DFT results

PBEsol+DMFT run on TaCoIrNi (No. 47) finished: largest paramagnetic-state d-shell local moment at long times = 0.364 μ_B, maximum instantaneous local moment of a d shell = 1.458 μ_B, quasiparticle mass renormalization = 1.507
PBEsol+DMFT run on Co2NiPt2 (R3m) finished: largest paramagnetic-state d-shell local moment at long times = 1.849 μ_B, maximum instantaneous local moment of a d shell = 2.005 μ_B
PBEsol+DMFT run on Ca2Co3Au (No. 166) finished: largest paramagnetic-state d-shell local moment at long times = 0.768 μ_B, maximum instantaneous local moment of a d shell = 1.528 μ_B, quasiparticle mass renormalization = 2.630
PBEsol+DMFT run on VRuCoCd (No. 99) finished: largest paramagnetic-state d-shell local moment at long times = 0.285 μ_B, maximum instantaneous local moment of a d shell = 1.783 μ_B, quasiparticle mass renormalization = 1.460